## Fe2Co2PtNi (No. 38), (010)-oriented surface, 7.3 Å slab
r²SCAN results
magnetic moment: 1.8 μB/atom